bare (100) face of TiN, H2 adsorbed on a full inhibitor layer of thiophene (bound by thiophene → C4H3S* + ½ H2; 3.9 per nm²), 1.78 nm² surface unit cell by r2SCAN+rVV10 -> closest H···Ti contact, H of the molecule to Ti of the surface 2.16 Å, net Bader charge on the adsorbed molecule -0.01 e